formula & symmetry & functional & remark & volume [Å³ per atom] \\
\hline
Ba2Ag4In3Ga & P-4m2 & PET-OMat-S (machine-learned potential) & doubtful: it relaxed to a cell whose proportions differ from the given one's by over 8% & 27.3 \\